CsGe in P-43n by HSE → computed band gap 1.9 eV
monoclinic O8Pb2TiZr in P2/c, monoclinic by DD-RSH-CAM with spin-orbit coupling → computed band gap 4.0 eV
monoclinic K2S4Se in C2, monoclinic by DD-RSH-CAM with spin-orbit coupling → computed band gap 3.8 eV
tetragonal Cu3Pd in I4/mmm, tetragonal by r²SCAN → computed band gap 0.0 eV [experiment: Cu3Pd (Fm-3m): band gap = 0 eV (a metal, no gap)]
CrSn2O4(PO4)2 in P21/c by HSE → computed band gap 3.6 eV
BaY2S4 in Pnma by HSE → computed band gap 2.6 eV
Sn(SO4)F2 in P21/c by HSE → computed band gap 6.0 eV
hexagonal Mo2SeTe3 in P63/mmc, hexagonal by HSE → computed band gap 1.2 eV
orthorhombic B3Nb2 in Cmcm, orthorhombic by r²SCAN → computed band gap 0.0 eV
RhSn12Ge3O31F in Fmm2 by HSE → computed band gap 1.9 eV
Ca2Si3O8 in P21/c by HSE → computed band gap 6.4 eV
tetragonal Ag4NaS10Tl5 in I-4, tetragonal by HSE → computed band gap 0.7 eV